First-principles data

- Na2S (P-62m), ion: Na, by: vacancy, directions: 1: r²SCAN (on a learned potential's structures, which DFT didn't relax again where its forces were small, with any size correction from that potential's own relaxations) Na vacancy migration barrier 0.13 eV